Simulation summary

## TiPt2Ge3 (space group Pm)
HSE06 hybrid DFT results
formation energy from the elements: -0.5 eV/atom

## SnWS4 (space group Cm)
SCAN+rVV10 results
formation energy from the elements: -0.4 eV/atom

## SnPb4Si3 (space group Amm2)
r2SCAN meta-GGA results
formation energy from the elements: 0.3 eV/atom

## Sn5SSe3Te (space group I4mm)
PET-OMAD-S (machine-learned potential) results
formation energy from the elements: -0.4 eV/atom